r2SCAN+rVV10 run on Mo₂Te₃Se (P-6m2, #187) finished: bulk modulus = 42 GPa
r2SCAN+rVV10 run on Cu₂CdGeSe₄ (Pmn2₁, #31) finished: bulk modulus = 66 GPa
DFT-r2SCAN run on GdTa₃O₉ (Pnma, #62) finished: bulk modulus = 185 GPa
DFT-r2SCAN run on SmPdAl (Pnma) finished: bulk modulus = 98 GPa
r2SCAN+D4 run on BiSbTe2S (R3m) finished: bulk modulus = 28 GPa
DFT-r2SCAN run on cubic sodium tungsten bronze Na₃W₄O₁₂ (Im-3, #204) finished: bulk modulus = 156 GPa
DFT-r2SCAN run on La₁₆OsO₁₆Se₃S₈ (Cm, #8) finished: bulk modulus = 75 GPa
DFT-r2SCAN run on Ca₅(BO₃)₃F (Cm, #8) finished: bulk modulus = 96 GPa
DFT-r2SCAN run on Sr3SiO5 (P4/ncc) finished: bulk modulus = 63 GPa
DFT-r2SCAN run on Cr₅Si (Cmmm, #65) finished: bulk modulus = 95 GPa
r2SCAN+rVV10 run on Mg₂GaPN₄ (Pmn2₁, #31) finished: bulk modulus = 173 GPa
r2SCAN+rVV10 run on K3SnTe3 (P21/c) finished: bulk modulus = 16 GPa
r2SCAN+rVV10 run on Dy3SnSe2 (Immm) finished: bulk modulus = 75 GPa
r2SCAN+rVV10 run on Li₃ScBr₆ (C2, #5) finished: bulk modulus = 21 GPa
DFT-r2SCAN run on MnFe₂Co (I4/mmm, #139) finished: bulk modulus = 151 GPa
DFT-r2SCAN run on zircon-type CaCrO₄ finished: bulk modulus = 80 GPa; vs experimental value: bulk modulus = 103.7 GPa